GGA-PBEsol predicts that a (100)-oriented surface of Li2AgAsS4 (space group I-42m, No. 121) (5.5 Å slab) has a specific surface energy of 0.45 J/m2.

r2SCAN meta-GGA gives a (100)-oriented surface of SrO2 (space group Immm, No. 71) (14.7 Å slab) a specific surface energy of 0.89 J/m2.

vdW-DF2 gives Hf substituting for Sc in ScCu5Sn2 (space group P4/mmm) (1 in 4) a density of states within about 0.4 eV of the Fermi energy of 0.313 states/eV per atom.

TASK predicts that AgCN4H4 (space group P-1, No. 2) has a calculated widest band gap in the vicinity of the Fermi level of 3.648 eV and a calculated energy of the lowest unoccupied state relative to the highest occupied state of 3.648 eV.